Calculations on an H atom (neighbours Zn at 1.80 Å (which has 3 O), In at 1.92 Å (5 O); nearest O at 2.60 and 2.62 Å) at an O vacancy holding one H (charge +1; as H on metal; the missing O was bonded to 1 In, 1 Ga and 2 Zn; nearest metals Zn at 2.1 Å, Ga at 2.1 Å, In at 2.1 Å, Zn at 2.3 Å and Zn at 3.3 Å) in non-crystalline InGaZnO₄ with HSE06 on r2SCAN geometries (remark: such values missed their lab check, which had only other elements; a learned potential made the glass) yield a quadrupolar coupling C_Q(²H) of 0.051 MHz and an electric-field-gradient (EFG) asymmetry η of 0.29.